Simulation summary

## ZrVSiGe [#25]
DFT-LDA results
ρ: 6.468 g/cc
average nearest-neighbor distance: 2.538 Å
lattice parameter along the a axis: 3.584 Å
length of lattice vector b: 7.245 Å
c: 4.803 Å
average distance from the V site to its 10 nearest neighbors: 2.704 Å

## AuAgB₂C₂ [P3̄m1]
rev-vdW-DF2 results
ρ: 8.644 g/cc
average nearest-neighbor distance: 1.970 Å
lattice parameter along the a axis: 2.757 Å
c: 10.23 Å
average distance from the Ag site to its 12 nearest neighbors: 2.706 Å

## AlGaP$_{2}$S$_{8}$ [#5]
GGA-PBEsol results
ρ: 2.645 g/cc
average nearest-neighbor distance: 2.088 Å
lattice parameter along the a axis: 8.129 Å
length of lattice vector b: 8.070 Å
c: 7.945 Å
conventional-cell β: 90.11 degrees

## Sc$_{2}$Mn$_{2}$N$_{3}$Cl$_{3}$ [#187]
GGA-PBE results
ρ: 3.572 g/cc
average nearest-neighbor distance: 2.200 Å
lattice parameter along the a axis: 3.577 Å
c: 14.61 Å
average distance from the Sc site to its 3 nearest neighbors: 2.183 Å

## B2 RuAl [Pm-3m], +1.5% biaxial strain in the (001) plane
GGA-PBEsol results
ρ: 7.936 g/cc
average nearest-neighbor distance: 2.592 Å
shortest Ru nearest-neighbour distance: 2.592 Å
maximum first-shell bond length around ruthenium: 2.592 Å
strain along the (001) plane normal: -1.340 %
experiment: unstrained RuAl (CsCl type (B2), Pm-3m): density = 7.87 g/cm³ (theoretical density)

## SrB6 [Pm-3m]
r2SCAN meta-GGA results
ρ: 3.439 g/cc
average nearest-neighbor distance: 1.902 Å
lattice parameter along the a axis: 4.191 Å
average distance from the Sr site to its 24 nearest neighbors: 3.084 Å
experiment: density = 3.39 g/cm³, a = 4.198 Å (cubic)

## Fe$_{5}$Pd$_{2}$PtNi$_{2}$ [#99]
r2SCAN meta-GGA results
ρ: 10.44 g/cc
average nearest-neighbor distance: 2.584 Å
lattice parameter along the a axis: 2.658 Å
c: 18.11 Å
average distance from the Pd site to its 12 nearest neighbors: 2.671 Å

## Li$_{2}$BiSbO$_{6}$ [#146]
GGA-PBEsol results
ρ: 6.143 g/cc
average nearest-neighbor distance: 2.034 Å
lattice parameter along the a axis: 5.351 Å
c: 14.41 Å
average distance from the Sb site to its 6 nearest neighbors: 2.014 Å